Simulation summary

compound  system  functional  remark  result
reaction in water in which the HO$_{2}$⁻ anion oxidizes the Ge–H bond of the Ge cluster model Ge(GeH$_{3}$)$_{2}$(OH)-H  oxidation in a single elementary step, 1 molar etchant, 3 more waters included explicitly  PBE0-D3(BJ)/SMD//B3LYP-D4  this method missed its lab check  activation Gibbs energy ΔG‡ with respect to separated reactants, Ge–O and H–O bonds forming, Ge–H and O–O bonds breaking, H transfer, 25 °C 100.5 kJ mol⁻¹
the aqueous oxidation of the Ge-Ge bond of GeH(GeH3)2-GeH3 (a cluster model of germanium) by H2O2  3 further explicit waters, etchant at 1 mol/L, one-step oxidation  ωB97M-V/SMD//B3LYP-D4  this method missed its lab check  ΔG‡ relative to separated reactants for 2 Ge-O bonds forming, Ge-Ge bond breaking and O-O bond breaking, 25 °C 175.2 kJ mol⁻¹